Simulation summary

Q: What does r²SCAN give for orthorhombic Ge3 Ru2 Sr1 (Cmcm, #63)?
A: The mean Bader charge (Sr) is 1.37 e, the mean Bader charge (Ru) is -0.53 e and the mean Bader charge (Ge) is -0.11 e.

Task: estimate the r²SCAN result for tetragonal Cr1 O6 Pt1 Sn1 (P42nm, #102).
Answer: nearest neighbours (Cr–O) 1.92 Å, nearest neighbours (Pt–O) 1.98 Å and nearest neighbours (Sn–O) 2.04 Å

Q: What does r²SCAN+U give for triclinic Ni1 O10 Pa4 (P-1, #2)?
A: The site moments (Ni) is 1.29 μB.

Task: estimate the r²SCAN+rVV10 result for triclinic C11H13ClN2O5S (P-1, #2).
Answer: electron mass (at 3° from a) 6.0 m_e and electron mass (at 10° from the normal to the ac plane) 34 m_e